Formula & Symmetry & System & Method & Remark & Result \\
\hline
Mo$_2$C (dimolybdenum carbide) & Pbcn & Fe substituting for C & PBEsol on r²SCAN geometries & not checked against measurements & solution energy (against bulk Fe and diamond) 4.01 eV \\
vitreous MgAl$_2$O$_4$ & - & one He atom, most stable site in a single supercell, center 2.5 Å from the nearest unperturbed host atom, shortest guest–host distance d(He–Mg) = 2.51 Å & rev-vdW-DF2 on r²SCAN+rVV10 geometries & not checked against measurements; a learned potential made the glass & solution energy (from the free gas, negative if bound) 0.09 eV \\
NbSi$_2$ (niobium disilicide) & P6$_2$22 & Zn at an interstitial site & optB86b-vdW on r²SCAN geometries & not checked against measurements & solution energy (against bulk Zn) 3.26 eV \\
an extra Hf atom in amorphous W50Si20N30 & - & relaxed from the largest voids, mean over sites & PBEsol on r²SCAN geometries & not checked against measurements; a learned potential made the glass; the glass settled further at some sites & solution energy (against bulk Hf) -1.86 eV \\
TiSi$_2$ (titanium disilicide) & Cmcm & I at a vacancy trap on the Si sublattice, most favorable of the nonequivalent Si sites, I surrounded by 4 Ti and 8 Si, counting the cost of creating the vacancy, chemical potentials of I from gaseous I2 and of Si from its elemental phase & RPBE on rescaled r²SCAN geometries & not checked against measurements & solution energy (without zero-point energy) 4.32 eV; solution energy (with zero-point energy from r2SCAN) 4.34 eV \\
Ir atom inserted into amorphous WO$_3$ & - & +1 charge state, Fermi level at the middle of the gap, averaged over supercells using the most stable site in each & DD-PBE0 on r²SCAN geometries & not checked against measurements; a learned potential made the glass; charge or spin leaves the guest in some cells; an electronic state is unsure & solution energy (against a free Ir atom) -5.95 eV \\
interstitial Ga atom in low-density a-SiO$_2$ & - & charge state q = 0, lowest-energy site per supercell, averaged over supercells & DD-PBE0 on r²SCAN geometries & not checked against measurements; the glass is a bond-switching model & solution energy (against a free Ga atom) -0.09 eV \\
Ga atom inserted into amorphous Ga$_2$O$_3$ & - & +1 charge state, Fermi level at the middle of the gap, averaged over supercells using the most stable site in each & r²SCAN+rVV10 on r²SCAN geometries & not checked against measurements; a learned potential made the glass; charge or spin leaves the guest in some cells & solution energy (against bulk Ga) -1.60 eV; solution energy (against a free Ga atom) -4.63 eV \\